When MoO2Cl2 adsorbed on a full inhibitor layer of 1-hexyne (bound by BuCCH → C6H9* + ½ H2; 5.6 per nm²) on clean TiN(100) (1.78 nm² cell, gas at 10 Pa) is calculated with transition-state theory on r²SCAN+rVV10 (remark: not checked against measurements; with estimated vibrations), the log10 of the equilibrium fractional coverage by the intact molecule, ignoring reactions (400 °C) is -9.4. We ran r²SCAN-D4//ωB97X-D3(BJ) on ion-pair production in the gas phase (e + ZnF(NH₂) → ZnF⁺ + NH₂⁻ + e) (remark: not checked against measurements) and found that its thermochemical threshold energy at 0 K is 12.48 eV.